Task: estimate the r²SCAN+rVV10 result for the band of the symmetric C-H stretch of CH3 bonded to C (2 modes per cell) at the reacting site after the step SiH3(NiPr2) → SiH3* + NiPr2* on pristine Ru(0001) slab (cell area 1.0 nm²) (remark: such values missed their lab check in r2SCAN+rVV10; the product may have lower forms).
Answer: ω_harm (lowest mode of the band) 3023 cm^-1 and max. harmonic freq. in the band 3028 cm^-1

Q: What does DFT-HSE06 give for a substitutional Sc dopant in carbon (Fd-3m, No. 227) (charge 0, spin 1/2, about Cs symmetry, nucleus: C with 4 C at 1.52 to 1.55 Å, 2.23 Å from the atom with the most spin, mean of 2 alike)?
A: The ¹³C hyperfine A-tensor eigenvalue closest to zero is 25.8 MHz, the ¹³C hyperfine principal value A_2 (intermediate in magnitude) is 26.0 MHz, the A(¹³C) principal value (largest in magnitude) is 37.2 MHz and the core spin-polarisation contribution to the ¹³C Fermi contact term is -3.25 MHz.